Simulation summary

[DFT (LDA)] tetragonal CrGeO₄ (110) (I4₁md), 4.4 Å film (remark: doubtful): work function = 6.60 eV
[MS1] NiCu2Zn3 (P4/mmm), (110) surface, 5.6 Å film: work function = 4.39 eV
[r2SCAN+D3(BJ)] orthorhombic Ti-Nb-Mo compound TiNb₂Mo₃ (010) (Amm2), 6.8 Å film: work function = 4.69 eV
[DFT (r2SCAN)] Zr-Cu-Zn compound Zr₂CuZn₆, (0001)-oriented film, about 11 Å thick (on the ordered crystal's own axes), with Hg for the outermost Zn: work function = 4.52 eV